Computed values

h-boron nitride, nitrogen–magnesium complex (N_B–Mg_B), at the measured lattice, charge 0, spin 1/2, about C1 symmetry, nucleus: Mg with 4 N at 1.88 to 2.20 Å, part of the defect, 2.83 Å from the atom with the most spin
functional: HSE06
remark: the isotropic part lacks core polarization
isotropic HFCC of magnesium-25: -2.45 MHz
axial component b of the ²⁵Mg hyperfine tensor (A_∥ = A_iso + 2b): -0.45 MHz

amorphous In-Ga-Zn oxide (In:Ga:Zn = 1:4:1), Ga atom (with a share of the trapped electrons; neighbours O at 1.87, 1.94 and 1.95 Å; nearest metal Ga at 2.46 Å; 1.35 Å from the defect) at an O vacancy (charge 0; the missing O was bonded to 3 Ga; nearest metals Ga at 1.4 Å, Ga at 1.7 Å, Ga at 2.0 Å, Ga at 3.3 Å and Ga at 3.7 Å)
functional: HSE06 ΔSCF on r2SCAN geometries
remark: not checked against measurements; a learned potential made the glass; includes a lasting rearrangement of the glass
XPS chemical shift ΔE_b of the Ga 2p level relative to its mean in the defect-free film: -0.14 eV

aqueous [Al(C2H4NO2)3], octahedral, singlet, ligand bound by 3 amine N and 3 carboxyl O; ligand, in any protonation state: glycinate
functional: ωB97M-V/SMD//B3LYP-D4 with no outer waters
Al IAO atomic charge: 1.40 e
mean intrinsic atomic orbital charge per glycinate ligand: -0.47 e
most positive IAO partial charge among the hydrogen atoms: 0.349 e

a-In–Ga–Zn–O with cation ratio In:Ga:Zn = 2:1:3, Ga atom (with a share of the trapped electrons; neighbours O at 1.84, 1.92 and 1.95 Å; nearest metal In at 2.67 Å; 3.8 Å from the defect) at interstitial H (charge -1; as a hydroxyl; nearest metals In at 2.5 Å, In at 2.5 Å, Zn at 2.9 Å, In at 2.9 Å and Zn at 3.0 Å)
functional: HSE06 ΔSCF on r2SCAN geometries
remark: not checked against measurements; a learned potential made the glass; metals trap two of the electrons, and in HSE06 such forms are almost never as stable as charge +1; includes a lasting rearrangement of the glass; without the cell's charged background, about 0.2 eV higher per unit of positive charge
XPS chemical shift ΔE_b of the Ga 2p level relative to its mean in the defect-free film: -0.42 eV

amorphous Ga-Zn-O with Ga:Zn = 1:2, Zn atom (bonded to 4 O and 1 H; to 4 O without the defect; 1.97 Å from the defect) at interstitial H (charge -1; as H on metal; nearest metals Zn at 1.6 Å, Zn at 2.0 Å, Zn at 2.4 Å, Ga at 2.5 Å and Ga at 2.9 Å)
functional: LAK on r2SCAN geometries
remark: such values missed their lab check; a learned potential made the glass; usually not the lowest form at this charge; includes a lasting rearrangement of the glass
⁶⁷Zn quadrupole coupling constant (C_Q): -26.2 MHz

copper (Fm3̄m, no. 225), Pd solute atom at the (111) surface, unreconstructed vicinal (332) surface, close-packed B-type steps (triangular microfacet), terrace width 11.7 Å, one Pd atom per 7.6 Å of step length
functional: RPBE on rescaled PBEsol geometries
remark: the same calculation in r2SCAN+rVV10 missed its lab check; the binding is too near zero to tell its sign
step binding energy (most stable step site vs. most stable terrace site, positive if the step is favored): -0.02 eV
shift in step-edge energy per unit length for terrace-to-step transfer of palladium: 3 meV/Å
log₁₀ of the step/terrace Boltzmann population ratio per site at 25 °C (lowest-energy site of each, dilute limit): -0.4
log₁₀ of the step/terrace Boltzmann population ratio per site at 200 °C (lowest-energy site of each, dilute limit): -0.3
log₁₀ of the step/terrace Boltzmann population ratio per site at 400 °C (lowest-energy site of each, dilute limit): -0.2

a-In–Ga–Zn–O with cation ratio In:Ga:Zn = 10:1:1, Zn atom (bonded to 5 O; 3.71 Å from the defect) at an O vacancy (charge +2; the missing O was bonded to 3 In and 1 Ga; nearest metals Ga at 2.0 Å, In at 2.3 Å, In at 2.4 Å, In at 2.9 Å and In at 3.5 Å)
functional: HSE06 on r2SCAN geometries
remark: such values missed their lab check; a learned potential made the glass; includes a lasting rearrangement of the glass
⁶⁷Zn quadrupole coupling constant (C_Q): 14.0 MHz

tantalum(III) nitride (P6̄m2, no. 187), beryllium diffusing interstitially
functional: RPBE on r2SCAN geometries
remark: not checked against measurements
in-plane migration barrier, (001) plane: 3.92 eV
upper bound on the barrier to 3D long-range migration, E_m: 5.23 eV
solution energy at the highest saddle point, relative to bulk Be: 7.04 eV

potassium metatantalate (Pm3̄m, no. 221), cubic perovskite, uniaxial tensile stress along [110], all other stress components zero
functional: RPBE
remark: the same calculation in r2SCAN missed its lab check; in r2SCAN an instability sets in before the peak
ideal tensile strength (first maximum of the true stress): 50.9 GPa

antipolar Pbca-ZrO₂ with 6.25% of the host cations replaced by lutetium and 1.56% of the oxygen sites left vacant to compensate, ε_xx = ε_yy = 0% referred to the polar phase's (111) plane, this phase's own lowest-energy orientation, one SQS realization, Zr₃₀Lu₂O₆₃
functional: PBEsol
remark: not checked against measurements
energy referenced to the polar Pca21 film: -7.4 meV per formula unit

ZB indium monoarsenide, niobium replacing indium, charge state +1, 1 unpaired electron, free-carrier scattering neglected
functional: HSE06 (partly with r2SCAN force constants) + T-matrix and Boltzmann transport
remark: the same calculation in r2SCAN missed its lab check on dopants that give free carriers; the defect's scattering is probably a little low; leaves out scattering by the defect's spin or reorientation; from a small supercell, whose images affect the defect strongly
threshold defect concentration (10% decrease in lattice thermal conductivity κ_lat, 300 K): 1.2e+19 per cm³
threshold defect concentration (50% decrease in lattice thermal conductivity κ_lat, 300 K): 2e+20 per cm³

amorphous Ga-Zn oxide (Ga:Zn = 1:1), Zn atom (bonded to 4 O; 3.23 Å from the defect) at interstitial H (charge +1; as a hydroxyl; nearest metals Ga at 2.4 Å, Zn at 2.6 Å, Zn at 2.9 Å, Ga at 3.2 Å and Zn at 3.2 Å)
functional: r²SCAN
remark: such values missed their lab check; a learned potential made the glass; includes a lasting rearrangement of the glass
⁶⁷Zn quadrupole coupling constant (C_Q): -26.4 MHz
electric field gradient asymmetry parameter: 0.81